DFT results

Within transition-state theory on RPBE with PBEsol's prefactor, a single Cr adatom at a triangular-microfacet step edge (B step) on the (0001) face of Ru (remark: the same calculation in r2SCAN+rVV10 missed its lab check on barriers; functionals disagree on its spin) is found to have an interlayer mass-transport rate per path, hopping mechanism, downward, at 25 °C of 94000 s⁻¹, an interlayer mass-transport rate per path, hopping mechanism, downward, at 100 °C of 3.8e+06 s⁻¹, an interlayer mass-transport rate per path, hopping mechanism, downward, at 250 °C of 2.7e+08 s⁻¹ and an interlayer mass-transport rate per path, hopping mechanism, downward, at 400 °C of 2.8e+09 s⁻¹.
Within transition-state theory on r²SCAN+rVV10 with RPBE's prefactor, an isolated Ag adatom at the A-type step (square microfacet) of Ni(111) (remark: this method missed its lab check on barriers) is found to have an interlayer mass-transport rate per path, hopping mechanism, downward, at 25 °C of 22000 s⁻¹, an interlayer mass-transport rate per path, hopping mechanism, downward, at 100 °C of 780000 s⁻¹, an interlayer mass-transport rate per path, hopping mechanism, downward, at 250 °C of 4.5e+07 s⁻¹ and an interlayer mass-transport rate per path, hopping mechanism, downward, at 400 °C of 4.3e+08 s⁻¹.
a single In adatom at a B step (with a triangular microfacet) of Al(111) was studied in transition-state theory on PBEsol with r²SCAN+rVV10's prefactor (remark: the same calculation in r2SCAN+rVV10 missed its lab check on barriers; only a scale, as the barrier is under 3 kT), where its interlayer mass-transport rate per path, hopping mechanism, downward, at 400 °C equals 3.7e+10 s⁻¹.
Within transition-state theory on r²SCAN+rVV10 with PBEsol's prefactor, a single Nb atom adsorbed at a close-packed step of Rh(100) (remark: this method missed its lab check on barriers; the program warned about an electronic state; the slab's magnetism may be an artefact) is found to have an interlayer mass-transport rate per path, hopping mechanism, downward, at 25 °C of 4.3e-19 s⁻¹, an interlayer mass-transport rate per path, hopping mechanism, downward, at 100 °C of 6.3e-13 s⁻¹, an interlayer mass-transport rate per path, hopping mechanism, downward, at 250 °C of 6.9e-06 s⁻¹ and an interlayer mass-transport rate per path, hopping mechanism, downward, at 400 °C of 0.054 s⁻¹.
a single W atom adsorbed at a close-packed step of Ta(110) was studied in transition-state theory on PBEsol (remark: the same calculation in r2SCAN+rVV10 missed its lab check on barriers), where its interlayer mass-transport rate per path, hopping mechanism, downward, at 25 °C equals 2.6e-30 s⁻¹, its interlayer mass-transport rate per path, hopping mechanism, downward, at 100 °C equals 7.1e-22 s⁻¹, its interlayer mass-transport rate per path, hopping mechanism, downward, at 250 °C equals 2.9e-12 s⁻¹ and its interlayer mass-transport rate per path, hopping mechanism, downward, at 400 °C equals 6.1e-07 s⁻¹.
Within transition-state theory on RPBE with r²SCAN+rVV10's prefactor, a single Al adatom at a close-packed step of Au(100) (remark: the same calculation in r2SCAN+rVV10 missed its lab check on barriers; a lower route may have been missed; a lower site may have been missed) is found to have an interlayer mass-transport rate per path, hopping mechanism, downward, at 25 °C of 0.00031 s⁻¹, an interlayer mass-transport rate per path, hopping mechanism, downward, at 100 °C of 0.61 s⁻¹, an interlayer mass-transport rate per path, hopping mechanism, downward, at 250 °C of 3500 s⁻¹ and an interlayer mass-transport rate per path, hopping mechanism, downward, at 400 °C of 420000 s⁻¹.